First-principles data

Compound & System & Theory & Ionization potential [eV] \\
\hline
(11-20)-oriented wurtzite copper monochloride surface & thickness t = 5.7 Å & DFT-PBE & 5.57 \\